Calculated properties

Task: estimate the RPBE//rev-vdW-DF2 result for the reaction cyclo[CH2CH2CH2CH2CH2CH2]* → cyclo[CH2CH2CH2CH2CH2CH]* + H* on Cu(111) (remark: the reactant is unbound in this method, so this means little).
Answer: activation barrier from the adsorbed reactant 1.75 eV

Q: What does PBE0-D3(BJ)//ωB97X-D3(BJ) give for the gas-phase ion-pair formation e⁻ + NiCl2(SMe2) → NiCl(SMe2)⁺ + Cl⁻ + e⁻ (remark: not checked against measurements)?
A: The thermochemical threshold energy at 0 K is 7.39 eV.

Q: What does r²SCAN+rVV10 give for the (0001) surface of wurtzite (P63mc) AlN (with water at a chemical potential of -1.5 eV from a free molecule's energy at 0 K, lowest termination found, mean of both sides, with OH⁻ added on the polarization's positive face and H⁺ added on its negative one) (remark: this method missed its lab check)?
A: The surface energy is 1.06 J/m².

Q: What does r²SCAN with HSE06 band edges give for interstitial Na in α-Si3N4 (P31c) (with the pure elements as reservoirs) (remark: a lower state may be missing; not checked against measurements)?
A: The formation energy with Fermi level in mid gap is -0.31 eV and the most stable charge with Fermi level in mid gap is 1 e.

Q: What does r²SCAN on r²SCAN+rVV10 geometries give for the reaction Si-CH3 + HF → Si-F + CH4 of one molecule with one Si-CH3 bond in low-k organosilicate glass (SiCOH) with a 1:1 CH3:Si ratio (Si₂₂C₂₂O₃₃H₆₆ supercell) (at one 1.84 Å bond picked as typical, with the attacked Si bonded to 3 O and 1 C, and the leaving C to 3 H and 1 Si at angles of 110°, 111° and 112° to the bond) (remark: barely checked against measurements; the glass is a bond-switching model; probably about 0.2 eV too low, to judge by coupled cluster on molecules)?
A: The transition-state energy (relative to the free gas and the empty glass) is 1.53 eV and the activation barrier (from the molecule's lowest state beside the bond) is 1.92 eV.

Q: What does rev-vdW-DF2 give for Rh(CH₂CHCH₂)₂(ads) → Rh(CH₂CHCH₂)(ads) + CH₂CHCH₂(ads) on Rh(211)?
A: The Rh-C distance in the transition state (breaking bond) is 2.19 Å, the magnitude of the transition state's imaginary frequency (rigid slab) is 83 cm-1, the net Bader charge on the adsorbate in the transition state is -0.20 e and the zero-point correction to the forward barrier is -0.03 eV.

Q: What does HSE06 give for substitutional bismuth in α-germanium (charge +1)?
A: The on-site force constant of Bi (in any direction) is 11.3 eV/Å².

Q: What does PBEsol give for the coincidence interface of tetragonal MoSi2(110) with Ti-terminated TiN(111) (matched at 4:9 surface cells, rotated by 0.1°, TiN strained by 0.9% and 0.6%) (remark: the same calculation in r2SCAN missed its lab check; an idealized interface; its electronic or magnetic state is unsure)?
A: The work of adhesion is 4.51 J/m².

Q: What does transition-state theory on optB88-vdW//r²SCAN+rVV10 (no better than guessing on published processes) give for the initial uptake of RuO4 with no inhibitor on bare Ru(0001) versus α-cristobalite SiO2(101) with 4.9 NH2 per nm² (precursor at 10 Pa) (remark: r2SCAN+rVV10 missed its lab check on sticking probabilities; first steps on ideal surfaces, not a film's selectivity; the limits are for a further step that takes 1 s or no time; the slab has a lower form; this approach missed its lab check on selectivity; uptake on Ru(0001) may be too high)?
A: The lower limit of log10 of the uptake rate on Ru(0001) over that on aminated cristobalite (150 °C) is 13.8, the lower limit of log10 of the uptake rate on Ru(0001) over that on aminated cristobalite (250 °C) is 11.8, the lower limit of log10 of the uptake rate on Ru(0001) over that on aminated cristobalite (350 °C) is 10.4, the upper limit of log10 of the uptake rate on Ru(0001) over that on aminated cristobalite (150 °C) is 21.8, the upper limit of log10 of the uptake rate on Ru(0001) over that on aminated cristobalite (250 °C) is 20.9 and the upper limit of log10 of the uptake rate on Ru(0001) over that on aminated cristobalite (350 °C) is 20.3.

Task: estimate the r²SCAN-D4//ωB97X-D3(BJ) result for the gas-phase ion-pair formation e⁻ + AsCl2(OtBu) → AsCl2⁻ + OtBu⁺ (rearranged) + e⁻ (remark: not checked against measurements; a ground state's spin is unsure).
Answer: thermochemical threshold energy at 0 K 7.26 eV

Task: estimate the DD-r²SCAN result for manganese incorporated on the silicon sublattice in zinc-blende SiGe (No. 216) (an ordered alloy, net spin 2 μB at charge +1 and 3 μB at charge 0) (remark: may be a broken-symmetry spin state).
Answer: transition level above valence band (+1/0) 0.11 eV and transition level below conduction band (+1/0) 0.99 eV

Q: What does DD-PBE0 on HSE06 geometries give for an oxygen self-interstitial neighboring an oxygen self-interstitial in alpha-quartz silicon dioxide (No. 154) (charge -1, spin 1/2, about C1 symmetry, nucleus: O with 1 O at 1.31 Å and 1 Si at 1.97 Å, part of the defect, 1.31 Å from the atom with the most spin)?
A: The isotropic ¹⁷O hyperfine coupling a is -54.9 MHz, the axial ¹⁷O hyperfine coupling b (A∥ = a + 2b) is -80.0 MHz, the quadrupole coupling eQVzz/h of ¹⁷O is -13.9 MHz and the net spin on the atom (in its Voronoi cell) is 0.441 electrons.

Q: What does ωB97M-V/SMD//B3LYP-D4 with 12 explicit outer waters and a learned potential's vibrations give for the aqueous conversion of [Mn(C2O4)(H2O)4] (octahedral, sextet, ligand bound by 2 carboxyl O) to [Mn(C2O4)(H2O)5] (pentagonal bipyramidal, sextet, ligand bound by 2 carboxyl O) (balanced by liquid water; ligand, in any protonation state: oxalate) (remark: not checked against measurements; unsure by about 10 kJ/mol)?
A: The standard Gibbs energy change at 25 °C is 20.0 kJ/mol.

Task: estimate the r²SCAN+rVV10 result for the reaction OH* + MeSO3H → O3SMe* + H2O (surface group's replacement) on hydroxylated monoclinic HfO2(-111), with 2.3 terminal OH and 2.3 bridging OH per nm² (1.31 nm² cell).
Answer: length of the new Hf-O bond in the product 2.21 Å

Task: estimate the LAK on r²SCAN geometries result for a Ga atom (bonded to 5 O; to 4 O without the defect; 2.33 Å from the defect) at interstitial H (charge -1; as a hydroxyl; nearest metals Ga at 2.3 Å, In at 2.4 Å, Ga at 2.6 Å, Zn at 2.6 Å and In at 2.6 Å) in In-Ga-Zn oxide (amorphous, 1:2:1 metal atomic ratio) (remark: such values missed their lab check; a learned potential made the glass; metals trap two of the electrons, and in HSE06 such forms are almost never as stable as charge +1; includes a lasting rearrangement of the glass).
Answer: quadrupole coupling C_Q of ⁷¹Ga 15.7 MHz

Task: estimate the PBEsol ΔSCF on r²SCAN geometries result for oxygen in an interstitial position neighboring boron incorporated on the carbon sublattice in 4H-silicon carbide (4H polytype, charge +1, on the C site with 4 Si at 1.89 Å, atom: Si with 1 O at 1.76 Å and 3 C at 1.83 to 1.87 Å, 1.8 Å from the defect) (remark: such values missed their lab check; the frozen core may make Si's shifts 10 to 20% too large).
Answer: core-level Si 2p binding-energy shift (relative to the same site in the perfect crystal) 1.33 eV and core-level Si 2p binding-energy shift (relative to the mean over Si's sites in the perfect crystal) 1.31 eV